First-principles data

Compound  Space group  Method  Refractive index at 589 nm (along a)  Refractive index at 589 nm (along b)  Refractive index at 589 nm (along c)
MnGaF$_5$  Immm, No. 71  r2SCAN+U shifted to the HSE06 gap  1.46  1.45  1.47